A sheet of HfZrP2I2 was studied in PBEsol, where its harmonic mean of the directional hole effective masses equals 0.325 m0.
Al5PAs4 (R3m) (-1% biaxial strain in the (0001) plane) was studied in revTPSS, where its harmonic mean of the directional hole effective masses equals 0.297 m0, its energy difference ΔE with respect to the unstrained lattice equals 2.406 meV/atom and its mean in-plane stress σ_∥ (positive = tensile) equals -1.713 GPa.
lead zirconium hafnium oxide (Pb2ZrHfO6) (Pmm2, no. 25) was studied in PBEsol (remark: doubtful), where its harmonic mean of the directional hole effective masses equals 0.560 m0.
Within optB88-vdW, GaInBN3 (P3m1, no. 156) is found to have a harmonic mean of the directional hole effective masses of 0.383 m0.
α-silicon nitride ((10-10) plane strained biaxially by +1.6%) was studied in PBE (remark: doubtful), where its harmonic mean of the directional hole effective masses equals 1.458 m0.
Within PBEsol, ordered Ga0.5Al1.5O3 (R3, no. 146) (uniaxial [0001] strain of +3%, laterally clamped) (remark: doubtful) is found to have a harmonic mean of the directional hole effective masses of 1.712 m0.
Mg3GeZn2O6 (P1, no. 1) was studied in PBEsol, where its harmonic mean of the directional hole effective masses equals 2.039 m0.
Hf3SiO8 (Immm, no. 71) ((100) plane strained biaxially by -0.75%) was studied in LAK, where its harmonic mean of the directional hole effective masses equals 1.726 m0, its energy difference ΔE with respect to the unstrained lattice equals 1.976 meV/atom and its mean in-plane stress σ_∥ (positive = tensile) equals -3.197 GPa.